Crystal & Space group & Case & Functional & Remark & Computed smallest direct gap [eV] \\
\hline
GeSi$_{2}$ & C2/m & under biaxial strain of -3% in the (001) plane & PBE+rVV10L & doubtful: the gap is so narrow that the bands may be crossed or inverted & 1.036 \\
Nb$_{2}$TaAsO$_{10}$ & Pm & under 8 GPa pressure & GLLB-SC & - & 2.455 \\